hexagonal Ti(10$\bar{1}$0) contact on tetragonal SrCu$_2$O$_2$(100) / r²SCAN+rVV10 with HSE06 band edges (remark: this method failed a lab check: a barrier's change between two metals on one substrate) / n-SBH 0.944 eV / p-SBH 2.15 eV